Calculated properties

Q: What does DD-RSH-CAM give for Y on Ba's site in BaLa2ZnS5 [I4/mcm]?
A: The (+1/0) CTL above the VBM is 2.61 eV and the (+1/0) CTL below the CBM is 0.02 eV.

Task: estimate the r2SCAN with HSE06 band edges result for interstitial H in stannite Cu2CdSnS4 [I-42m].
Answer: (+1/0) CTL above the VBM 1.05 eV and (+1/0) CTL below the CBM 0.01 eV

Task: estimate the DFT (r2SCAN) result for a phosphorus atom occupying a silicon lattice site complexed with a titanium atom occupying a hafnium lattice site in hafnon (HfSiO4) (remark: P_Si–Ti_Hf(-5) may not be converged).
Answer: (−3/−5) CTL above the VBM 6.01 eV

Q: What does hybrid DFT (HSE06) give for a lanthanum atom occupying a calcium lattice site in SrCaZnP2 (strontium calcium zinc phosphide) [Cmc21]?
A: The (+1/0) CTL above the VBM is 0.97 eV and the (+1/0) CTL below the CBM is 0.03 eV.

Q: What does r2SCAN with HSE06 band edges give for interstitial hydrogen in Ca6GaN5 (calcium gallium nitride) [P63/mcm] (remark: further charges may be stable)?
A: The (+1/−1) CTL above the VBM is 1.58 eV and the (+1/−1) CTL below the CBM is 0.05 eV.

Q: What does r2SCAN+rVV10 with HSE06 band edges give for a selenium-on-bismuth antisite in BiInSe3 (bismuth indium selenide) [R3m]?
A: The (+1/−1) CTL above the VBM is 0.50 eV, the (+1/−1) CTL below the CBM is 0.72 eV, the (−1/−3) CTL above the VBM is 0.94 eV and the (−1/−3) CTL below the CBM is 0.28 eV.

Q: What does hybrid DFT (HSE06) give for a nickel atom occupying a tantalum lattice site in beta-TaON (remark: further charges may be stable)?
A: The (+3/+2) CTL above the VBM is 0.56 eV, the (+3/+2) CTL below the CBM is 2.59 eV, the (+2/+1) CTL above the VBM is 1.31 eV, the (+2/+1) CTL below the CBM is 1.84 eV, the (+1/−2) CTL above the VBM is 1.55 eV and the (+1/−2) CTL below the CBM is 1.60 eV.

Q: What does r2SCAN with HSE06 band edges give for a vacant oxygen site in Ga4SiO8 [C2/m] (4i position, fractional coordinates 0.35, 0, 0.54) (remark: further charges may be stable)?
A: The (+2/0) CTL above the VBM is 2.78 eV and the (+2/0) CTL below the CBM is 1.81 eV.